{"compound": "Ir₇Co", "space_group": "Fm-3m", "method": "LDA (VWN)", "density of states within about 0.2 eV of the Fermi energy [states/eV per atom]": 1.202, "highest spin moment of any atom [μ_B]": 0.000}